Formula & Symmetry & System & Theory & Remark & Length of the most stretched Ti–N bond at 30% tensile strain [Å] & Length of the most stretched Ti–N bond at 32.5% tensile strain [Å] & Length of the most stretched Ti–N bond at 35% tensile strain [Å] & Length of the most stretched Ti–N bond at 37.5% tensile strain [Å] & Length of the most stretched Ti–N bond at 40% tensile strain [Å] & Length of the most stretched Ti–N bond at 42.5% tensile strain [Å] \\
\hline
TiN & Fm-3m & in tension along [110], other stresses relaxed & r²SCAN & past the first instability in r2SCAN & 2.412 & 2.443 & 2.474 & 2.506 & 2.539 & 2.572 \\